At the rev-vdW-DF2 level, an ordered monolayer of the thiol C6H6S (R-SH → RS* + H*, R = phenyl, H* on a surface anion) on clean anatase TiO₂(101) surface (molecules packed at 3.45 per nm², 2 to a cell) (remark: this kind of calculation missed its lab check; such tilts were far too large) shows a mean tilt of the tails from the surface normal of 51.5 degrees.